Computed values

formula	space group	case	method	remark	result	expt.
CrMn2Pd	Fm-3m	-	PET-OMat-S (machine-learned potential)	-	lowest optical phonon at the zone centre (negative if imaginary) 161.1 cm⁻¹	-
Pd4Ag2Au	Immm	-	SevenNet-0 (machine-learned potential)	-	lowest optical phonon at the zone centre (negative if imaginary) 33.68 cm⁻¹	-
WNi4Pd2Zn	P-4m2	-	MACE-MPA-0 (machine-learned potential)	-	lowest optical phonon at the zone centre (negative if imaginary) 100.2 cm⁻¹	-
YGa3	Pm-3m	-	PBEsol	-	lowest optical phonon at the zone centre (negative if imaginary) 90.54 cm⁻¹	-
Ca3PbSe4	P4/mmm	-	vdW-DF-cx	-	lowest optical phonon at the zone centre (negative if imaginary) 41.80 cm⁻¹	-
La2GaTe	R-3m	-	PBEsol	-	lowest optical phonon at the zone centre (negative if imaginary) 94.98 cm⁻¹	-
Y2Pt4MgGa	P-3m1	-	PET-OMat-S (machine-learned potential)	-	lowest optical phonon at the zone centre (negative if imaginary) 58.64 cm⁻¹	-
In4NPAs2	P3m1	-	PET-MAD-S 1.6 (machine-learned potential)	-	lowest optical phonon at the zone centre (negative if imaginary) 36.68 cm⁻¹	-
WCo4Al3	I4/mmm	-	PET-OMat-S (machine-learned potential)	-	lowest optical phonon at the zone centre (negative if imaginary) 160.1 cm⁻¹	-
CaGeSe2	Fd-3m	-	LDA	-	lowest optical phonon at the zone centre (negative if imaginary) 65.41 cm⁻¹	-
Ga4Al3As7	C2	ordering with C2 symmetry, 62% of pairs unlike	PBEsol	-	lowest optical phonon at the zone centre (negative if imaginary) 73.16 cm⁻¹	-
LiICl2	P6_3/mmc	-	PBEsol	-	lowest optical phonon at the zone centre (negative if imaginary) -36.96 cm⁻¹	-
Mn5C3	I4/mcm	-	MACE-MPA-0 (machine-learned potential)	doubtful: it relaxed to a cell whose proportions differ from the given one's by over 8%	lowest optical phonon at the zone centre (negative if imaginary) 73.11 cm⁻¹	-
Cu10AlSn	P-62m	-	MACE-MPA-0 (machine-learned potential)	-	lowest optical phonon at the zone centre (negative if imaginary) 67.83 cm⁻¹	-
BiInSb2Te6	Imm2	-	PET-OMat-S (machine-learned potential)	-	lowest optical phonon at the zone centre (negative if imaginary) 15.58 cm⁻¹	-
Zr4NiGa	P4/mcc	-	PET-OMat-S (machine-learned potential)	-	lowest optical phonon at the zone centre (negative if imaginary) 87.45 cm⁻¹	-
CB4Cl6O	R3m	-	optB88-vdW	-	lowest optical phonon at the zone centre (negative if imaginary) 34.59 cm⁻¹	-
MgCdMo2O8	P2	-	PET-OMat-S (machine-learned potential)	-	lowest optical phonon at the zone centre (negative if imaginary) 80.92 cm⁻¹	-
AgRuNi2C	P4/mmm	-	HSE06	-	lowest optical phonon at the zone centre (negative if imaginary) 106.9 cm⁻¹	-
calcium acetylide (CaC2)	P-1	-	PBEsol	-	lowest optical phonon at the zone centre (negative if imaginary) 239.0 cm⁻¹; mean electronic relative permittivity 4.176; long-wavelength refractive index (mean over directions) 2.043	CaC2 (tetragonal, I4/mmm): refractive index = 1.75 (at 589 nm, single value)
CdHgZnS3	P3m1	-	PBEsol	-	lowest optical phonon at the zone centre (negative if imaginary) 25.81 cm⁻¹	-
MgPb3Se2Te2	Cmm2	-	PET-MAD-S 1.6 (machine-learned potential)	-	lowest optical phonon at the zone centre (negative if imaginary) 35.24 cm⁻¹	-
Hf2Zr2TiS10	R3m	-	MACE-MPA-0 (machine-learned potential)	-	lowest optical phonon at the zone centre (negative if imaginary) 32.86 cm⁻¹	-
Sc4BAs2	I4/mmm	-	PET-OMAD-S (machine-learned potential)	-	lowest optical phonon at the zone centre (negative if imaginary) 107.0 cm⁻¹	-
Sr2LiAgP2	Pmm2	-	PBEsol	-	lowest optical phonon at the zone centre (negative if imaginary) 49.12 cm⁻¹	-
ordered Ga0.25Al0.75P	Pmm2	(100) plane strained biaxially by -1.5%	PBEsol	-	lowest optical phonon at the zone centre (negative if imaginary) 99.68 cm⁻¹	-
W3CAs	Cmcm	-	PET-OMAD-S (machine-learned potential)	-	lowest optical phonon at the zone centre (negative if imaginary) 65.06 cm⁻¹	-
MnFe8Pt3	Pmmm	-	r2SCAN	not the ground state; doubtful: it relaxed to a cell whose proportions differ from the given one's by over 8%	lowest optical phonon at the zone centre (negative if imaginary) 75.34 cm⁻¹	-
C15 HfW2	-	-	HSE06	-	lowest optical phonon at the zone centre (negative if imaginary) 135.5 cm⁻¹	-
BaPdO3	P6_3/mmc	-	PBEsol	-	lowest optical phonon at the zone centre (negative if imaginary) -60.34 cm⁻¹	-
CaZrWO6	P312	-	PET-OMat-S (machine-learned potential)	-	lowest optical phonon at the zone centre (negative if imaginary) 62.39 cm⁻¹	-
HfNbN	P4/nmm	-	PET-OMat-S (machine-learned potential)	-	lowest optical phonon at the zone centre (negative if imaginary) 117.1 cm⁻¹	-